Within LAK on r2SCAN geometries, an O atom (bonded to 1 In, 1 Ga and 2 Zn; 2.91 Å from the defect) at an O vacancy (charge 0; the missing O was bonded to 1 Ga and 2 Zn; nearest metals Ga at 1.6 Å, Zn at 1.6 Å, Zn at 2.8 Å, Zn at 3.0 Å and Zn at 3.3 Å) in In-Ga-Zn oxide (amorphous, 2:1:1 metal atomic ratio) (remark: such values missed their lab check; a learned potential made the glass) is found to have a quadrupole coupling C_Q of ¹⁷O of 1.81 MHz. Within HSE06 on r2SCAN geometries, an O atom (bonded to 4 In at 2.15 to 2.30 Å) in amorphous In2O3 (a-In2O3) (pristine, quenched model 1) (remark: such values missed their lab check; a learned potential made the glass) is found to have a quadrupole coupling C_Q of ¹⁷O of 2.92 MHz. An O atom (bonded to 2 Ga and 1 Zn at 1.84 to 1.93 Å) in low-density non-crystalline InGaZnO4 (mass density 5.24 g/cm³) (pristine, quenched model 1) was studied in r2SCAN with semicore states (remark: such values missed their lab check; a learned potential made the glass), where its quadrupole coupling C_Q of ¹⁷O equals 4.65 MHz. Within HSE06 on r2SCAN geometries, an O atom (bonded to 3 In and 1 Zn; 3.78 Å from the defect) at an O vacancy (charge 0; the missing O was bonded to 3 In and 1 Zn; nearest metals Zn at 1.6 Å, In at 1.9 Å, In at 2.5 Å, In at 2.9 Å and In at 3.1 Å) in amorphous In-Ga-Zn oxide (In:Ga:Zn = 3:1:2) (remark: such values missed their lab check; a learned potential made the glass; it may ionize in a larger cell) is found to have a quadrupole coupling C_Q of ¹⁷O of 1.59 MHz. An O atom (bonded to 2 In and 1 Ga at 1.81 to 2.24 Å) in In-Ga-Zn oxide (amorphous, 2:2:1 metal atomic ratio) (pristine, quenched model 5) was studied in r2SCAN with semicore states (remark: such values missed their lab check; a learned potential made the glass), where its quadrupole coupling C_Q of ¹⁷O equals 4.83 MHz. An O atom (neighbours Ga at 1.83 Å (which has 4 O), Zn at 1.95 Å (4 O), Zn at 2.03 Å (5 O), In at 2.19 Å (5 O); 3.55 Å from the defect) at interstitial H (charge -1; as H on metal; nearest metals Zn at 1.7 Å, In at 1.9 Å, In at 2.9 Å, Zn at 3.1 Å and In at 3.5 Å) in In-Ga-Zn oxide (amorphous, 5:1:3 metal atomic ratio) was studied in HSE06 on r2SCAN geometries (remark: such values missed their lab check; a learned potential made the glass; usually not the lowest form at this charge; includes a lasting rearrangement of the glass), where its quadrupole coupling C_Q of ¹⁷O equals 2.41 MHz and its field-gradient asymmetry η equals 0.83. An O atom (bonded to 1 In and 3 Ga at 1.86 to 2.30 Å) in In-Ga-Zn oxide (amorphous, 1:3:2 metal atomic ratio) (pristine, quenched model 1) was studied in r²SCAN (remark: such values missed their lab check; a learned potential made the glass; the sign means little, as η is near 1), where its quadrupole coupling C_Q of ¹⁷O equals 2.35 MHz and its field-gradient asymmetry η equals 0.97. Within r²SCAN, an O atom (bonded to 4 Zn; 3.21 Å from the defect) at interstitial H (charge -1; as a hydroxyl; nearest metals Zn at 2.2 Å, Ga at 2.3 Å, Zn at 2.5 Å, Zn at 2.6 Å and Zn at 2.7 Å) in amorphous Ga-Zn mixed oxide with a molar Ga-to-Zn ratio of 1:5 (remark: such values missed their lab check; a learned potential made the glass; metals trap two of the electrons, and in HSE06 such forms are almost never as stable as charge +1; includes a lasting rearrangement of the glass) is found to have a quadrupole coupling C_Q of ¹⁷O of -3.20 MHz and a field-gradient asymmetry η of 0.74. An O atom (bonded to 2 In and 1 Zn; 2.97 Å from the defect) at an O vacancy (charge 0; the missing O was bonded to 1 In, 1 Ga and 1 Zn; nearest metals Ga at 1.5 Å, Zn at 1.6 Å, In at 2.1 Å, In at 3.2 Å and In at 3.4 Å) in In-Ga-Zn oxide (amorphous, 4:2:3 metal atomic ratio) was studied in HSE06 on r2SCAN geometries (remark: such values missed their lab check; a learned potential made the glass), where its quadrupole coupling C_Q of ¹⁷O equals 3.51 MHz. An O atom (bonded to 3 In and 1 Ga at 1.89 to 2.33 Å) in amorphous In-Ga mixed oxide with a molar In-to-Ga ratio of 3:1 (pristine, quenched model 3) was studied in LAK on r2SCAN geometries (remark: such values missed their lab check; a learned potential made the glass), where its quadrupole coupling C_Q of ¹⁷O equals 1.98 MHz. Within LAK on r2SCAN geometries, an O atom (bonded to 4 In; 3.41 Å from the defect) at an O vacancy (charge 0; the missing O was bonded to 2 In and 1 Ga; nearest metals In at 1.5 Å, In at 1.8 Å, Ga at 1.9 Å, Ga at 3.5 Å and In at 3.6 Å) in amorphous In-Ga oxide (In:Ga = 2:1) (remark: such values missed their lab check; a learned potential made the glass) is found to have a quadrupole coupling C_Q of ¹⁷O of 2.09 MHz. Within HSE06 on r2SCAN geometries, an O atom (bonded to 3 Ga at 1.83 to 2.08 Å) in amorphous Ga-Zn mixed oxide with a molar Ga-to-Zn ratio of 1:2 (pristine, quenched model 1) (remark: such values missed their lab check; a learned potential made the glass) is found to have a quadrupole coupling C_Q of ¹⁷O of 5.55 MHz. An O atom (bonded to 1 In and 2 Zn; to 1 In and 3 Zn without the defect; 2.95 Å from the defect) at an O vacancy holding one H (charge -1; as H on metal; the missing O was bonded to 1 In and 3 Zn; nearest metals Zn at 1.5 Å, Zn at 2.0 Å, Zn at 2.1 Å, In at 2.1 Å and In at 3.5 Å) in amorphous In-Zn mixed oxide with a molar In-to-Zn ratio of 1:3 was studied in HSE06 on r2SCAN geometries (remark: such values missed their lab check; a learned potential made the glass; it may ionize in a larger cell; metals trap two of the electrons, and in HSE06 such forms are almost never as stable as charge +1), where its quadrupole coupling C_Q of ¹⁷O equals -3.14 MHz. An O atom (bonded to 1 Ga and 3 Zn; 3.99 Å from the defect) at an O vacancy (charge 0; the missing O was bonded to 4 Zn; nearest metals Zn at 1.7 Å, Zn at 1.8 Å, Zn at 2.0 Å, Zn at 2.1 Å and Zn at 2.8 Å) in In-Ga-Zn oxide (amorphous, 1:1:4 metal atomic ratio) was studied in HSE06 on r2SCAN geometries (remark: such values missed their lab check; a learned potential made the glass), where its quadrupole coupling C_Q of ¹⁷O equals -1.42 MHz. Within HSE06 on r2SCAN geometries, an O atom (bonded to 3 In and 1 Ga; 3.79 Å from the defect) at an O vacancy holding one H (charge -1; as H on metal; the missing O was bonded to 4 In; nearest metals In at 1.7 Å, In at 1.9 Å, In at 2.2 Å, In at 3.1 Å and In at 3.7 Å) in In-Ga-Zn oxide (amorphous, 10:1:1 metal atomic ratio) (remark: such values missed their lab check; a learned potential made the glass; it may ionize in a larger cell; metals trap two of the electrons, and in HSE06 such forms are almost never as stable as charge +1) is found to have a quadrupole coupling C_Q of ¹⁷O of -2.08 MHz. Within HSE06 on r2SCAN geometries, an O atom (bonded to 2 In and 2 Zn; 2.85 Å from the defect) at interstitial H (charge +1; as a hydroxyl; nearest metals Zn at 2.2 Å, Zn at 2.3 Å, In at 2.4 Å, Zn at 2.8 Å and In at 2.9 Å) in amorphous In-Zn mixed oxide with a molar In-to-Zn ratio of 1:1 (remark: such values missed their lab check; a learned potential made the glass; the sign means little, as η is near 1) is found to have a quadrupole coupling C_Q of ¹⁷O of -1.26 MHz. An O atom (bonded to 1 In and 2 Ga; 2.79 Å from the defect) at interstitial H (charge -1; as H on metal; nearest metals In at 1.9 Å, In at 2.0 Å, Zn at 2.8 Å, In at 2.9 Å and Ga at 3.2 Å) in amorphous In-Ga-Zn oxide (In:Ga:Zn = 1:4:1) was studied in HSE06 on r2SCAN geometries (remark: such values missed their lab check; a learned potential made the glass; usually not the lowest form at this charge), where its quadrupole coupling C_Q of ¹⁷O equals 4.84 MHz. An O atom (bonded to 2 Ga; 3.15 Å from the defect) at an O vacancy (charge 0; the missing O was bonded to 4 Ga; nearest metals Ga at 1.5 Å, Ga at 1.8 Å, Ga at 2.3 Å, Ga at 2.3 Å and Ga at 3.4 Å) in amorphous Ga2O3 (a-Ga2O3) was studied in LAK on r2SCAN geometries (remark: such values missed their lab check; a learned potential made the glass), where its quadrupole coupling C_Q of ¹⁷O equals -5.73 MHz. Within HSE06 on r2SCAN geometries, an O atom (bonded to 3 In and 1 Zn; 3.97 Å from the defect) at interstitial H (charge -1; as a hydroxyl; nearest metals Zn at 2.3 Å, In at 2.5 Å, In at 2.6 Å, In at 2.6 Å and In at 2.8 Å) in In-Ga-Zn oxide (amorphous, 4:1:1 metal atomic ratio) (remark: such values missed their lab check; a learned potential made the glass; it may ionize in a larger cell; metals trap two of the electrons, and in HSE06 such forms are almost never as stable as charge +1) is found to have a quadrupole coupling C_Q of ¹⁷O of 4.32 MHz. Within r²SCAN, an O atom (bonded to 2 In and 2 Zn; 3.66 Å from the defect) at an O vacancy (charge 0; the missing O was bonded to 2 In and 2 Zn; nearest metals Zn at 2.1 Å, In at 2.3 Å, Zn at 2.3 Å, In at 2.5 Å and Zn at 2.9 Å) in In-Ga-Zn oxide (amorphous, 5:1:6 metal atomic ratio) (remark: such values missed their lab check; a learned potential made the glass; it may ionize in a larger cell) is found to have a quadrupole coupling C_Q of ¹⁷O of 1.85 MHz and a field-gradient asymmetry η of 0.77. Within r2SCAN with semicore states, an O atom (bonded to 2 Ga and 1 Zn at 1.82 to 2.00 Å) in amorphous Ga-Zn mixed oxide with a molar Ga-to-Zn ratio of 2:1 (pristine, quenched model 2) (remark: such values missed their lab check; a learned potential made the glass) is found to have a quadrupole coupling C_Q of ¹⁷O of 5.37 MHz. Within LAK on r2SCAN geometries, an O atom (bonded to 1 Ga and 2 Zn at 1.80 to 1.95 Å) in In-Ga-Zn oxide (amorphous, 1:1:2 metal atomic ratio) (pristine, quenched model 4) (remark: such values missed their lab check; a learned potential made the glass) is found to have a quadrupole coupling C_Q of ¹⁷O of 4.72 MHz.